Calculated properties

At the HSE06 on r²SCAN geometries level, 3C-SiC (F-43m) with Mn on 3.12% of the C sites (1.5×10²¹ cm⁻³) (periodic array of neutral dopants, at the undoped r2SCAN lattice, site symmetry m, no spin-orbit coupling) (remark: not checked against measurements; another form is close in energy, and other methods may prefer it) shows a calculated mean energy of the third-lowest minority-spin impurity band in the gap (above the valence band edge) of 1.37 eV, a calculated bottom of the third-lowest minority-spin impurity band in the gap (above the valence band edge) of 1.21 eV, a calculated top of the third-lowest minority-spin impurity band in the gap (above the valence band edge) of 1.43 eV, a filling of the third-lowest minority-spin impurity band in the gap of 100 %, a share on Mn of the third-lowest minority-spin impurity band in the gap of 60 % and a share on Mn's neighbors of the third-lowest minority-spin impurity band in the gap of 14 %.